DFT results

Within PBEsol, Bi_Si in high-pressure clinoenstatite (magnesium metasilicate) (C2/c) (1 in 8) is found to have a net spin magnetic moment per cell of 1 μ_B and a maximum local spin moment of 0.255 μ_B.

Within r2SCAN, Bi substituting for Te (site 1 of 3) in MgTe (R3m) (1 in 21) is found to have a net spin magnetic moment per cell of 1 μ_B and a maximum local spin moment of 0.319 μ_B.

Within r2SCAN, neutral V_I (3-fold site) in AcNa2RbI6 (R3) (30-atom cell) is found to have a net spin magnetic moment per cell of 1 μ_B and a maximum local spin moment of 0.138 μ_B.

Within vdW-DF-C09, Sn_In (site 1 of 4) in In2SeS (P63mc) (1 in 24) (remark: doubtful) is found to have a net spin magnetic moment per cell of 0.247 μ_B and a maximum local spin moment of 0.053 μ_B.

Within revTPSS, Ir_Mg in pyrite-type magnesium peroxide (1 in 8) is found to have a net spin magnetic moment per cell of 1 μ_B and a maximum local spin moment of 0.077 μ_B.

Within r2SCAN, neutral Na_i in LaSrNaBr6 (P3) (27-atom cell) is found to have a net spin magnetic moment per cell of 1 μ_B and a maximum local spin moment of 0.289 μ_B.

Within r2SCAN+rVV10, Ge_O (site 3 of 4) in VNbO5 (Pnma) (1 in 20) is found to have a net spin magnetic moment per cell of 2 μ_B.

Within TASK, neutral V_Fr in CoFrF3 (P63/mmc) (30-atom cell) is found to have a net spin magnetic moment per cell of 18.99 μ_B and a maximum local spin moment of 2.876 μ_B.

Within PBEsol, Fe_Al in rhombohedral AlBiO3 (R3c) (1 in 8) is found to have a net spin magnetic moment per cell of 5.001 μ_B and a maximum local spin moment of 3.958 μ_B.

Within LDA+U, S_O (2-fold site) in V2Sc2O7 (C2/m) (14.3% S) is found to have a net spin magnetic moment per cell of 2 μ_B and a maximum local spin moment of 1.061 μ_B.

Within PBEsol, Na_Sn in LiNbO3-type zinc metastannate (25% Na) is found to have a net spin magnetic moment per cell of 3 μ_B and a maximum local spin moment of 0.430 μ_B.

Within r2SCAN+D4, neutral V_As (next to 3 Al and 1 Ga) in Al2Ga3P2As3 (Cm) (30-atom cell) is found to have a net spin magnetic moment per cell of 1 μ_B and a maximum local spin moment of 0.124 μ_B.

Within r2SCAN, a vanadium substitutional on Si in MnCaSi2O6 (C2/c) (1 in 8) (remark: not the ground state) is found to have a net spin magnetic moment per cell of 21 μ_B and a maximum local spin moment of 4.361 μ_B.

A neutral Cs vacancy in CsKIn2I4 (P2/m) (32-atom cell) was studied in r2SCAN, where its net spin magnetic moment per cell equals 1 μ_B and its maximum local spin moment equals 0.357 μ_B.

Within r2SCAN, O_F (next to 6 F and 3 La) in tysonite lanthanum fluoride (P-3c1) (1 in 54) is found to have a net spin magnetic moment per cell of 1 μ_B and a maximum local spin moment of 0.913 μ_B.

Neutral V_S (site 2 of 7) in a sheet of Hf4S7Se (36-atom cell) was studied in PBEsol (remark: doubtful), where its net spin magnetic moment per cell equals 0.386 μ_B and its maximum local spin moment equals 0.037 μ_B.

Within HISS, neutral V_O (next to 1 Ir) in Ir2CaBa3O9 (P-3m1) (30-atom cell) is found to have a net spin magnetic moment per cell of 8 μ_B and a maximum local spin moment of 1.219 μ_B.

Within r2SCAN, Al_Fe in PtFeSc2 (Fm-3m) (1 in 8) (remark: doubtful) is found to have a net spin magnetic moment per cell of 3.966 μ_B.

Within HSE06, Sn_Bi in BiAuNa2 (Cmcm) (1 in 8) (remark: doubtful) is found to have a net spin magnetic moment per cell of 0.253 μ_B and a maximum local spin moment of 0.057 μ_B.

Within LDA, a vanadium substitutional on Ga in zinc-blende gallium nitride (1 in 16) is found to have a net spin magnetic moment per cell of 1.926 μ_B and a maximum local spin moment of 1.630 μ_B.

Bi substituting for Mn in Cd2MnHgTe4 (Pmm2) (1 in 4) was studied in r2SCAN (remark: doubtful: the moment doesn't fit the electron count, so bands are partly filled on this k-mesh), where its net spin magnetic moment per cell equals 4.792 μ_B and its maximum local spin moment equals 4.499 μ_B.

Rh substituting for Cd in stannite Cu2CdGeSe4 (I-42m) (1 in 5) was studied in r2SCAN+D3(BJ) (remark: doubtful: the moment doesn't fit the electron count, so bands are partly filled on this k-mesh), where its net spin magnetic moment per cell equals 0.851 μ_B and its maximum local spin moment equals 0.374 μ_B.

Within PBEsol, neutral Cu_Sn in a sheet of SnCu2Br6 (36-atom cell) is found to have a net spin magnetic moment per cell of 1 μ_B and a maximum local spin moment of 0.370 μ_B.

Ca_Sc (next to 5 Cl and 1 Co) in CoSc7Cl12 (R-3) (1 in 14) was studied in r2SCAN, where its net spin magnetic moment per cell equals 1 μ_B and its maximum local spin moment equals 0.209 μ_B.

Within r2SCAN, Ti_Cd in wurtzite cadmium sulfide (P63mc) (5.56% Ti) (remark: doubtful: the moment doesn't fit the electron count, so bands are partly filled on this k-mesh) is found to have a net spin magnetic moment per cell of 1.75 μ_B and a maximum local spin moment of 1.355 μ_B.

Na substituting for Sr in RaSrBr4 (R-3m) (1 in 4) was studied in PBEsol (remark: doubtful), where its net spin magnetic moment per cell equals 0.312 μ_B and its maximum local spin moment equals 0.023 μ_B.

Within rMS-RPBEl, neutral Al_i in Al7P2As3Sb2 (R3m) (56-atom cell) (remark: doubtful) is found to have a net spin magnetic moment per cell of 0.333 μ_B and a maximum local spin moment of 0.038 μ_B.

Sn substituting for Se in zinc-blende BeSe (F-43m) (1 in 27) was studied in MS1, where its net spin magnetic moment per cell equals 1.998 μ_B and its maximum local spin moment equals 0.624 μ_B.

Ti_In in InCd2AgS4 (I-42m) (1 in 5) was studied in PBEsol+SOC (remark: doubtful: the moment doesn't fit the electron count, so bands are partly filled on this k-mesh), where its net spin magnetic moment per cell equals 0.750 μ_B, its maximum local spin moment equals 0.618 μ_B and its largest absolute orbital contribution to an atom's magnetic moment equals 0.026 μ_B.

Sb substituting for Se in MgCd2SSe2 (Imm2) (1 in 10) was studied in r2SCAN, where its net spin magnetic moment per cell equals 1 μ_B and its maximum local spin moment equals 0.305 μ_B.

Bi_Mg in Zn2CdMg2Te5 (I-4m2) (1 in 6) was studied in r2SCAN+D3(BJ)-ATM, where its net spin magnetic moment per cell equals 1 μ_B and its maximum local spin moment equals 0.360 μ_B.

Within r2SCAN, a vanadium substitutional on Sn in SnGa2ZnN4 (Pmm2) (1 in 4) is found to have a net spin magnetic moment per cell of 1 μ_B and a maximum local spin moment of 0.826 μ_B.